DFT results

The neutral As vacancy (site 1 of 2) in orthorhombic ordered NbAs₀.₃₇₅P₀.₆₂₅ (space group Cmm2) (supercell of 32 atoms) was studied in r2SCAN+SOC, where its D(E) averaged from about 0.4 eV below to about 0.4 eV above EF equals 0.344 states/eV per atom.
Within PBEsol, a neutral Fe antisite on the Ni site (site 4 of 4) in monoclinic Ni₇Co₅Fe₄ (space group P2/m) (supercell of 32 atoms) is found to have a D(E) averaged from about 0.4 eV below to about 0.4 eV above EF of 0.958 states/eV per atom, a spin polarisation in the vicinity of the Fermi level of -41.68 %, a total spin moment ms of the cell of 47.63 μB and a max. atomic spin moment ms of 2.706 μB.
Within r2SCAN, Re substituting for Mn in MnB (space group Cmcm) (1 in 12) is found to have a D(E) averaged from about 0.4 eV below to about 0.4 eV above EF of 0.366 states/eV per atom, a spin polarisation in the vicinity of the Fermi level of 14.86 %, a total spin moment ms of the cell of 24.99 μB and a max. atomic spin moment ms of 2.446 μB.
Within LDA, a neutral Zn-on-W antisite in WZn6 (space group Fm-3m) (28-atom cell) (remark: doubtful) is found to have a D(E) averaged from about 0.4 eV below to about 0.4 eV above EF of 0.373 states/eV per atom.
Within r2SCAN+rVV10, Nb substituting for Ta in Ba3LaTa2O9 (space group P-3m1) (1 in 6) is found to have a D(E) averaged from about 0.4 eV below to about 0.4 eV above EF of 0.212 states/eV per atom.
Within EV93, Sr substituting for Pa in PaP2 (space group P4/nmm) (1 in 8) (remark: doubtful) is found to have a D(E) averaged from about 0.4 eV below to about 0.4 eV above EF of 0.676 states/eV per atom.
Within TASK, MoSi2-type PdTi₂ is found to have a D(E) averaged from about 0.4 eV below to about 0.4 eV above EF of 0.607 states/eV per atom.
Within r2SCAN, tetragonal Al₇AuLa₂ (space group P4mm) is found to have a D(E) averaged from about 0.4 eV below to about 0.4 eV above EF of 0.352 states/eV per atom.
Bi substituting for Si in Nb5Si3 (space group P63/mcm) (16.7% Bi) was studied in BLYP (remark: doubtful: the average over energy may be far from the value at the Fermi level itself, and can even change the other way), where its D(E) averaged from about 0.4 eV below to about 0.4 eV above EF equals 0.603 states/eV per atom.
The neutral Ru vacancy in cubic Ru₃Ge₇ (space group Im3̄m) (supercell of 40 atoms) was studied in LDA, where its D(E) averaged from about 0.4 eV below to about 0.4 eV above EF equals 0.325 states/eV per atom.
tetragonal Al₄NiPt₃La₂ (space group P4̄m2) was studied in PBEsol, where its D(E) averaged from about 0.4 eV below to about 0.4 eV above EF equals 0.736 states/eV per atom.
monoclinic Co₆Fe₂Sc₃Zr₅ (space group C2) was studied in PBEsol (remark: doubtful: it relaxed to a cell whose proportions differ from the given one's by over 8%), where its D(E) averaged from about 0.4 eV below to about 0.4 eV above EF equals 0.718 states/eV per atom, its spin polarisation in the vicinity of the Fermi level equals 12.52 %, its max. atomic spin moment ms equals 0.703 μB and its mixing enthalpy with respect to I4/mmm Sc₄FeCo₃ and I4/mmm Zr₄FeCo₃ equals -25.16 meV/atom.
Within PBEsol, a neutral Se interstitial in tetragonal Ni₃GeSe₄ (space group I4̄2m) (supercell of 32 atoms) (remark: doubtful: the cells may differ in a second way, such as a distortion that only some of them made, so their differences needn't come from the stated change) is found to have a D(E) averaged from about 0.4 eV below to about 0.4 eV above EF of 0.610 states/eV per atom.
CuAl2O4 (space group I41/amd) was studied in v2-sregTM, where its D(E) averaged from about 0.4 eV below to about 0.4 eV above EF equals 0.439 states/eV per atom, its spin polarisation in the vicinity of the Fermi level equals -90.33 % and its max. atomic spin moment ms equals 0.663 μB.
Within r2SCAN, a neutral Ga interstitial in AuCu2GaTe4 (space group I-42m) (32-atom cell) is found to have a D(E) averaged from about 0.4 eV below to about 0.4 eV above EF of 0.432 states/eV per atom.
monoclinic Ga₄Mo₇TaC₄ (space group C2/m) (two solute atoms near each other) was studied in HSE12s, where its D(E) averaged from about 0.4 eV below to about 0.4 eV above EF equals 0.462 states/eV per atom.